According to DFT (r2SCAN), the asymmetric 48.2° grain boundary (5 -7 1)/(-1 -1 1) (Σ15) in fcc Al (remark: not checked against measurements; sensitive to the k-points) has a grain boundary energy of 0.6 J/m². At the RPBE level, the Σ9 (114)[1-10] symmetric tilt grain boundary in CsCl-type RhAl (remark: not checked against measurements) shows a grain boundary energy of 1.171 J/m². At the DFT (r2SCAN) level, the Σ21 (541)[-111] symmetric tilt grain boundary in rock-salt TiN (remark: not checked against measurements) shows a grain boundary energy of 2.401 J/m² and an excess volume per area of 0.48 Å. At the DFT-PBEsol level, the asymmetric [111] tilt grain boundary in fcc Ir with misorientation angle 25.9° and boundary planes (-9 16 -7)/(-1 1 0) (remark: not checked against measurements) shows a grain boundary energy of 2.14 J/m². According to DFT-PBEsol, the (30-32)[1-210] symmetric tilt grain boundary in hcp Ru (remark: the same calculation in r2SCAN missed its lab check) has a grain boundary energy of 1.774 J/m². According to RPBE, the (334)[1-10] symmetric tilt GB in C11b-structured WSi2 (remark: not checked against measurements) has a grain boundary energy of 1.893 J/m². At the DFT-PBEsol level, Σ3 (22-1)/(001)[1-10] asymmetric tilt grain boundary in fcc Au (remark: the same calculation in r2SCAN missed its lab check) shows a grain boundary energy of 0.360 J/m². According to RPBE, the asymmetric 52.2° grain boundary (5 -11 3)/(-5 -9 7) (Σ31) in fluorite NiSi2 (remark: not checked against measurements) has a grain boundary energy of 0.81 J/m². At the DFT (r2SCAN) level, the rutile SnO2 STGB with boundary plane (102) and tilt axis [010] (remark: not checked against measurements) shows a grain boundary energy of 1.473 J/m² and an excess volume per area of -0.01 Å. According to DFT (r2SCAN), the Σ11 (110)/(-7 -7 12)[1-10] asymmetric tilt grain boundary in bcc W (remark: this method missed its lab check) has a grain boundary energy of 2.793 J/m² and an excess volume per area of 0.30 Å. At the RPBE level, the Σ5 (001) twist grain boundary in fcc Rh (remark: the same calculation in r2SCAN missed its lab check) shows a grain boundary energy of 1.093 J/m². According to DFT-PBEsol, the (33-62) twin boundary in WC-type WC (remark: not checked against measurements) has a grain boundary energy of 4.129 J/m². At the DFT (r2SCAN) level, the Σ5 (310)[001] symmetric tilt grain boundary in rock-salt ZrN (remark: not checked against measurements) shows a grain boundary energy of 1.948 J/m² and an excess volume per area of 0.68 Å. According to DFT-PBEsol, the (10-12) twin boundary of TaN in its WC-type structure (remark: not checked against measurements) has a grain boundary energy of 1.371 J/m². At the DFT (r2SCAN) level, the asymmetric 40.5° grain boundary (5 -14 3)/(-5 -13 6) (Σ23) in fluorite CoSi2 (remark: not checked against measurements; a lower structure may exist; may depend on the cell's size) shows a grain boundary energy of 1.44 J/m². According to DFT-PBEsol, the asymmetric 48.2° grain boundary (5 -7 1)/(-1 -1 1) (Σ15) in L12 Zr3Al (remark: not checked against measurements) has a grain boundary energy of 0.9 J/m². According to DFT-PBEsol, the asymmetric 60° grain boundary (3 1 -12)/(0 0 1) in D023 Al3Zr (remark: not checked against measurements) has a grain boundary energy of 1.11 J/m². At the RPBE level, the Σ17 (410) symmetric grain boundary with tilt axis [001] in fcc-Cu (remark: the same calculation in r2SCAN missed its lab check) shows a grain boundary energy of 0.801 J/m². According to DFT (r2SCAN), the Σ3 (111)[1-10] symmetric tilt grain boundary in CsCl-type RuAl (remark: not checked against measurements) has a grain boundary energy of 1.557 J/m² and an excess volume per area of 0.43 Å. According to DFT (r2SCAN), the [110]-axis ATGB with a 24.7° tilt angle and (-6 6 5)/(-7 7 1) boundary planes in CsCl-structure NiAl (remark: not checked against measurements; a lower structure may exist) has a grain boundary energy of 1.37 J/m². At the hybrid DFT (HSE06) level, the (001) twin boundary in monoclinic HfO2 (remark: not checked against measurements; may depend on the cell's size) shows a grain boundary energy of 0.516 J/m². According to DFT (r2SCAN), the Σ3 (77-2)/(1 1 10)[1-10] asymmetric tilt grain boundary in bcc Nb (remark: this method missed its lab check) has a grain boundary energy of 0.896 J/m² and an excess volume per area of 0.11 Å. At the DFT (r2SCAN) level, bcc-Ta ATGB Σ3 (774)/(558) (tilt axis [1-10]) (remark: this method missed its lab check; may depend on the cell's size) shows a grain boundary energy of 1.319 J/m² and an excess volume per area of 0.15 Å. At the DFT-PBEsol level, the Σ19 CSL symmetric tilt boundary on (532) with misorientation axis [-111] in body-centred cubic Fe (remark: the same calculation in r2SCAN missed its lab check; may depend on the cell's size) shows a grain boundary energy of 1.557 J/m².